We ran r²SCAN on trigonal TiNiP8 [P-31c, No. 163] and found that its density is 3.87 g/cm³, its cohesive energy is 4.03 eV/atom and its states at Fermi level is 0.30 per eV per atom.
We ran r²SCAN on rhombohedral Ba3TeO6 [R-3, No. 148] and found that its density is 6.18 g/cm³, its energy above competing phases is 17 meV/atom and its cohesive energy is 5.02 eV/atom.
When 1T-PtSe2 is calculated with r2SCAN+rVV10, the density is 9.23 g/cm³, the energy above competing phases is -106 meV/atom, the cohesive energy is 4.28 eV/atom and the states at Fermi level is 0.08 per eV per atom. As measured, it has a density of 9.53 g/cm³.
When cubic Ti2MoSn [Fm-3m, No. 225] is calculated with r²SCAN, the density is 7.58 g/cm³, the cohesive energy is 4.84 eV/atom and the states at Fermi level is 0.314 per eV per atom.